Simulation summary

Ni3PtO6 (P2_1/c) by r2SCAN+U => mean Bader effective charge QB of Ni 1.40 e, mean Bader effective charge QB of Pt 1.77 e, mean Bader effective charge QB of O -0.99 e
Sr4HfO6 (R-3c) by DFT-r2SCAN => mean Bader effective charge QB of Sr 1.57 e, mean Bader effective charge QB of Hf 2.57 e, mean Bader effective charge QB of O -1.47 e
Cu3Mn3O8 (P4_32_12) by r2SCAN+U => mean Bader effective charge QB of Cu 1.00 e, mean Bader effective charge QB of Mn 1.96 e, mean Bader effective charge QB of O -1.11 e
Ca2LaPaN4 (P2/m) by DFT-r2SCAN => mean Bader effective charge QB of Ca 1.47 e, mean Bader effective charge QB of La 1.81 e, mean Bader effective charge QB of Pa 2.46 e, mean Bader effective charge QB of N -1.80 e
K2ZnSnO4 (I-4) by DFT-r2SCAN => mean Bader effective charge QB of K 0.84 e, mean Bader effective charge QB of Zn 1.29 e, mean Bader effective charge QB of Sn 2.32 e, mean Bader effective charge QB of O -1.32 e
YSc3Fe8 (R3m) by DFT-r2SCAN => mean Bader effective charge QB of Y 1.41 e, mean Bader effective charge QB of Sc 1.41 e, mean Bader effective charge QB of Fe -0.71 e
Cs2Ac2PuO6 (C2/m) by r2SCAN+U => mean Bader effective charge QB of Cs 0.82 e, mean Bader effective charge QB of Ac 2.20 e, mean Bader effective charge QB of Pu 2.37 e, mean Bader effective charge QB of O -1.40 e
MgTaOsAl (F-43m) by DFT-r2SCAN => mean Bader effective charge QB of Mg 1.58 e, mean Bader effective charge QB of Ta 0.75 e, mean Bader effective charge QB of Os -3.82 e, mean Bader effective charge QB of Al 1.49 e
Rb3Ce2SnS6 (C2/m) by r2SCAN+rVV10 => mean Bader effective charge QB of Rb 0.80 e, mean Bader effective charge QB of Ce 1.95 e, mean Bader effective charge QB of Sn 1.08 e, mean Bader effective charge QB of S -1.23 e
Zr3NbSn2C2 (P3m1) by DFT-r2SCAN => mean Bader effective charge QB of Zr 1.59 e, mean Bader effective charge QB of Nb 1.28 e, mean Bader effective charge QB of Sn -0.91 e, mean Bader effective charge QB of C -2.11 e
BaU2S5 (P2_1/c) by DFT-r2SCAN => mean Bader effective charge QB of Ba 1.48 e, mean Bader effective charge QB of U 2.14 e, mean Bader effective charge QB of S -1.15 e
Y2RhSn (P4/mmm) by DFT-r2SCAN => mean Bader effective charge QB of Y 1.55 e, mean Bader effective charge QB of Rh -1.83 e, mean Bader effective charge QB of Sn -1.27 e
hexagonal niobium diboride by DFT-r2SCAN => mean Bader effective charge QB of Nb 1.41 e, mean Bader effective charge QB of B -0.71 e
LiBa3TcO6 (C2/c) by DFT-r2SCAN => mean Bader effective charge QB of Li 0.91 e, mean Bader effective charge QB of Ba 1.54 e, mean Bader effective charge QB of Tc 2.26 e, mean Bader effective charge QB of O -1.30 e
La8CuAu2 (C2/m) by DFT-r2SCAN => mean Bader effective charge QB of La 0.73 e, mean Bader effective charge QB of Cu -1.67 e, mean Bader effective charge QB of Au -2.08 e
Ge5Te4Se (C2/m) by r2SCAN+rVV10 => mean Bader effective charge QB of Ge 0.48 e, mean Bader effective charge QB of Te -0.42 e, mean Bader effective charge QB of Se -0.68 e
Cs6ReP4 (P63mc) by r2SCAN+rVV10 => mean Bader effective charge QB of Cs 0.66 e, mean Bader effective charge QB of Re 0.52 e, mean Bader effective charge QB of P -1.10 e
Ba2MgIr4Ge4 (Cmcm) by DFT-r2SCAN => mean Bader effective charge QB of Ba 1.27 e, mean Bader effective charge QB of Mg 1.54 e, mean Bader effective charge QB of Ir -1.17 e, mean Bader effective charge QB of Ge 0.15 e
Ag2Ga5 (C2/m) by DFT-r2SCAN => mean Bader effective charge QB of Ag -0.24 e, mean Bader effective charge QB of Ga 0.09 e
Ba2Ga2Ge2P (C2/m) by DFT-r2SCAN => mean Bader effective charge QB of Ba 1.28 e, mean Bader effective charge QB of Ga 0.14 e, mean Bader effective charge QB of Ge -0.68 e, mean Bader effective charge QB of P -1.48 e
La3Co3Ga (Cmcm) by DFT-r2SCAN => mean Bader effective charge QB of La 1.08 e, mean Bader effective charge QB of Co -0.85 e, mean Bader effective charge QB of Ga -0.69 e
Y3Zn3Ga2 (Cmcm) by DFT-r2SCAN => mean Bader effective charge QB of Y 1.58 e, mean Bader effective charge QB of Zn -0.87 e, mean Bader effective charge QB of Ga -1.06 e
NaFePO4 (Pnma) by r2SCAN+U => mean Bader effective charge QB of Na 0.89 e, mean Bader effective charge QB of Fe 1.48 e, mean Bader effective charge QB of P 3.86 e, mean Bader effective charge QB of O -1.56 e
CoPt3 (Pmmm) by DFT-r2SCAN => mean Bader effective charge QB of Co 0.68 e, mean Bader effective charge QB of Pt -0.23 e
Ba8Hf3Sb4O24 (I4/mmm) by DFT-r2SCAN => mean Bader effective charge QB of Ba 1.59 e, mean Bader effective charge QB of Hf 2.70 e, mean Bader effective charge QB of Sb 3.01 e, mean Bader effective charge QB of O -1.37 e
MgNiO2 (R-3m) by r2SCAN+U => mean Bader effective charge QB of Mg 1.75 e, mean Bader effective charge QB of Ni 1.28 e, mean Bader effective charge QB of O -1.51 e
Y3Pd (Pnma) by DFT-r2SCAN => mean Bader effective charge QB of Y 0.93 e, mean Bader effective charge QB of Pd -2.78 e
Rb4Cu2BiAs (Amm2) by r2SCAN+rVV10 => mean Bader effective charge QB of Rb 0.71 e, mean Bader effective charge QB of Cu -0.22 e, mean Bader effective charge QB of Bi -1.18 e, mean Bader effective charge QB of As -1.24 e
Ca3Cu2Al7 (R-3m) by DFT-r2SCAN => mean Bader effective charge QB of Ca 1.30 e, mean Bader effective charge QB of Cu -1.81 e, mean Bader effective charge QB of Al -0.04 e
NbV5Mo6 (Immm) by DFT-r2SCAN => mean Bader effective charge QB of Nb 0.48 e, mean Bader effective charge QB of V 0.65 e, mean Bader effective charge QB of Mo -0.62 e
Ca3Ir2Si3 (Cmcm) by DFT-r2SCAN => mean Bader effective charge QB of Ca 1.38 e, mean Bader effective charge QB of Ir -2.22 e, mean Bader effective charge QB of Si 0.10 e
Y7Pt2S2 (Imm2) by DFT-r2SCAN => mean Bader effective charge QB of Y 1.39 e, mean Bader effective charge QB of Pt -3.05 e, mean Bader effective charge QB of S -1.68 e